First-principles data

With r2SCAN+rVV10, we obtain for Na replacing Al in cubic ordered AlSb0.75As0.25 (P-43m) (ordered phase of the alloy) (remark: the spin is unsure) a N_unpaired (q = -1) of 1, a N_unpaired (q = -2) of 0.0 and a μ_Na in the PAW sphere at defect charge state q = -1 of 0.01 μ_B.

With r2SCAN+rVV10, we obtain for Bi replacing Se in 3R-InSe (3a site, CN = 3 (In), d_avg = 2.65 Å) a N_unpaired (q = 0) of 1, a N_unpaired (q = -1) of 0.0 and a μ_Bi in the PAW sphere at defect charge state q = 0 of 0.12 μ_B.